formula, space group, case, functional, remark, result
O interstitial in an amorphous In-Ga mixed oxide (In:Ga = 2:1 by moles of metal), -, "at a site where it sits at charge 0 as a peroxide ion, one O bonded to In at 2.18, 2.23 and 2.26 Å, the other O to In at 2.17, 2.43 and 2.56 Å", DFT-HSE06, "a learned potential made the glass; not checked against measurements, and a related check on crystals missed; the RPA puts such levels lower in energy; one site in one model", transition level ε(0/2-) measured down from the CBM 1.00 eV
O_i in amorphous InGaZnO4 with a low mass density of 5.53 g/cm³, -, "site whose relaxed q = 0 state is a peroxy group, bonds in Å: first O to Ga 1.94 and In 2.19, second O to Ga 2.02 and In 2.14", DFT-HSE06, "a learned potential made the glass; not checked against measurements, and a related check on crystals missed; the RPA puts such levels lower in energy; one site in one model", transition level ε(0/2-) measured down from the CBM 1.13 eV
molecular O2 interstitial defect in amorphous InGaO (In/Ga = 1/5), -, "located by a void, where at net charge 0 it sits as triplet molecular O2, one end forming a 2.55 Å In–O bond and the other O free of metal bonds", HISS, "a learned potential made the glass; not checked against measurements, and a related check on crystals missed; one site in one model", transition level ε(-/2-) measured down from the CBM 1.23 eV
an O vacancy in amorphous In-La oxide (In:La = 5:1), -, mean over 5 sites with 3 In + 1 La around the O site, DFT-HSE06, "a learned potential made the glass; not checked against measurements; the RPA puts such levels lower in energy; some of its traps are shallow in r2SCAN, and may ionise in a larger cell; at some sites another trap is over 1 eV lower", "thermodynamic transition level ε(+2/0) measured downwards from the CBM, after any downhill hop in each charge state -0.41 eV"
O interstitial in an amorphous In-Zn mixed oxide (In:Zn = 5:1 by moles of metal), -, "site whose relaxed q = 0 state is a peroxy group, bonds in Å: first O to Zn 1.95 and In 2.36, second O to Zn 2.12 and In 2.15", DFT-r2SCAN, "a learned potential made the glass; not checked against measurements, and a related check on crystals missed; the RPA puts such levels lower in energy; one site in one model; includes a lasting rearrangement of the glass", transition level ε(0/2-) measured down from the CBM 0.39 eV
"F-doped amorphous Ga-Zn-O (one F_O, Ga:Zn = 1:5)", -, "fourfold O site in the pristine host, with Ga at 1.87 Å and Zn at 2.02, 2.03 and 2.12 Å", HSE06 (relaxed in HSE06), "a learned potential made the glass; not checked against measurements; one site in one model; one of its charges may have a lower form; the ion has left its site, so it's more like an interstitial near a neutral vacancy; includes a lasting rearrangement of the glass", transition level ε(+/-) measured down from the CBM -0.63 eV
interstitial O2 in an amorphous In–Ga–Zn oxide with atomic ratio In:Ga:Zn = 1:1:2, -, "void-adjacent site where it sits as triplet O2 in charge state 0, neither O bonded to a metal", HISS, "a learned potential made the glass; not checked against measurements, and a related check on crystals missed; one site in one model; includes a lasting rearrangement of the glass", transition level ε(0/2-) measured down from the CBM 0.93 eV; transition level ε(-/2-) measured down from the CBM 1.02 eV
N on O's site in amorphous In-Ga-Zn oxide (In:Ga:Zn = 2:2:1), -, "at an O site originally bonded to Ga at 1.85 Å, Ga at 1.86 Å, In at 2.25 Å", DFT-HSE06, "a learned potential made the glass; not checked against measurements, and a related check on crystals missed; a single hole may be bound too weakly; one site in one model", transition level ε(+/0) measured down from the CBM 0.59 eV; transition level ε(+/0) measured from the VBM 1.86 eV
H interstitial in an amorphous In-W mixed oxide (In:W = 14:1 by moles of metal), -, independent structural model 5 with 156 atoms, HISS, a learned potential made the glass; not checked against measurements, "E_CBM − ε(+1/-1) for the lowest-energy site at each q (hydride only at q = -1) -0.88 eV; E_c − E(+1/-1), lowest-energy site for each charge state -0.44 eV"
O-vacancy defect in a-In-Hf-Zn-O of metal composition In:Hf:Zn = 3:1:2 (atomic), -, averaged over sites, DD-PBE0, "a learned potential made the glass; not checked against measurements; some of its traps are shallow in r2SCAN, and may ionise in a larger cell; leaves out sites that trap nothing; at some sites another trap is over 1 eV lower", "transition level ε(2+/0) measured down from the CBM 0.01 eV; thermodynamic transition level ε(+2/0) measured downwards from the CBM, after any downhill hop in each charge state -0.08 eV; thermodynamic +2/0 transition level measured down from the CBM, both charges on a single site 0.42 eV"
O at an interstitial site in amorphous In-Ga-Zn oxide (In:Ga:Zn = 3:2:1 at. ratio), -, "where the defect of charge 0 is a peroxide species, first O coordinated to Ga at 1.88 Å and In at 2.26 Å, second to In at 2.10 and 2.24 Å", DD-PBE0, "a learned potential made the glass; not checked against measurements, and a related check on crystals missed; one site in one model", transition level ε(0/2-) measured down from the CBM 1.23 eV; transition level ε(0/2-) measured from the VBM 2.05 eV
tetragonal ordered Ge0.25Si0.75, P-4m2, "Rh(Si) center, ordered alloy, 1c site with 4 Si nearest neighbors at an average distance of 2.36 Å", DD-RSH-CAM, less sure for a partly filled d or f shell; a charge may not be stable; this method missed its lab check, transition level ε(0/-) measured down from the CBM 0.22 eV
"N-doped amorphous Ga-Zn-O (one N_O, Ga:Zn = 5:1)", -, "3-fold O site, pre-defect bonds to Ga of 1.84/1.86/2.01 Å", DFT-HSE06, "a learned potential made the glass; not checked against measurements, and a related check on crystals missed; the RPA puts such levels lower in energy; one site in one model; may include the glass's own relaxation; includes a lasting rearrangement of the glass", transition level ε(+/-) measured down from the CBM 1.58 eV